[ωB97M-V//r2SCAN+rVV10] a-HfO2 slab with 6.7 surface OH per nm², reaction O-H* + LaCp3 → O-La(C5H5)2* + CpH (LaCp3 = tris(cyclopentadienyl)lanthanum) at a full inhibitor layer of butanethiol (bound by BuSH + OH* → C4H9S* + H2O; 3.3 per nm²), less one molecule per cell,, simulation cell cross-section 1.19 nm² (remark: not checked against measurements; one patch of a glass that a learned potential made): transition-state energy (relative to the separated reactants) = -0.66 eV, activation barrier (from the adsorbed state) = 0.99 eV, shift of the transition-state energy by the inhibitor (inhibited less uninhibited surface, each at its best site) = 0.46 eV, reaction energy (from the separated reactants to the adsorbed products) = -1.21 eV, reaction energy (from the separated reactants to the separated products) = -0.25 eV
[rev-vdW-DF2//r2SCAN+rVV10] clean tungsten (110) surface, reaction Si(OH)(OtBu)3 → Si(OtBu)3* + OH* (Si(OH)(OtBu)3 = tris(tert-butoxy)(hydroxy)silane) at a full inhibitor layer of aniline (bound by aniline → C6H6N* + ½ H2; 2.7 per nm²), simulation cell cross-section 1.48 nm² (remark: not checked against measurements; from a constrained structure, not a true saddle): transition-state energy (relative to the separated reactants) = 0.84 eV, activation barrier (from the adsorbed state) = 1.79 eV, shift of the transition-state energy by the inhibitor (inhibited less uninhibited surface, each at its best site) = 2.35 eV
[rev-vdW-DF2//r2SCAN+rVV10] pristine (100) surface of TiN, reaction [C6H6N]* + AlHMe2 → Me* + [C6H6N]AlHMe* (AlHMe2 = hydridodimethylaluminium) at a full inhibitor layer of aniline (bound by aniline → C6H6N* + ½ H2; 4.5 per nm²), less one molecule per cell,, simulation cell cross-section 1.78 nm² (remark: not checked against measurements; a lower path may exist; its electronic state is in doubt; the top may be a constrained point on the way into the layer; the top of the way in, as none of the reaction's own was located): transition-state energy (relative to the separated reactants) = -0.19 eV
[optB88-vdW//r2SCAN+rVV10] 0.25 ML O(hcp)/Ru(0001) in the (2×2) phase, reaction [C4H9S]* + MoO2Cl2 → Cl* + [C4H9S]MoO2Cl at a full inhibitor layer of butanethiol (bound by BuSH → C4H9S* + ½ H2; 5.7 per nm²), less one molecule per cell,, simulation cell cross-section 1.76 nm² (remark: not checked against measurements; the reference layer relaxed to a lower form; the top may be a constrained point on the way into the layer): transition-state energy (relative to the separated reactants) = -0.01 eV